{"compound": "proton bound to O at the 180° domain wall on (11-20) in R3c LiNbO3", "system": "Y wall, defect charge +1 e, site (0.625, 0.875, 0.25) of the paraelectric rhombohedral parent cell, A_wall = 82 Å² per defect", "method": "r²SCAN+rVV10", "shortest H bond length at the most stable site at the domain wall [Å]": 0.98, "Bader atomic charge of H in the minimum-energy configuration at the domain wall [e]": 0.59, "distance from H to its nearest bonded neighbour in the preferred domain [Å]": 0.98, "Bader charge of H in its preferred domain [e]": 0.59}
{"compound": "proton bound to O at the head-to-tail 90° domain wall on (101) in tetragonal PbTiO3", "system": "one defect per 89 Å² of domain wall, in charge state +1, at reduced coordinates (0.5, 0.5, 0) of the nonpolar parent cell", "method": "r²SCAN+rVV10", "shortest H bond length at the most stable site at the domain wall [Å]": 0.97, "Bader atomic charge of H in the minimum-energy configuration at the domain wall [e]": 0.54, "distance from H to its nearest bonded neighbour in the preferred domain [Å]": 0.97, "Bader charge of H in its preferred domain [e]": 0.54}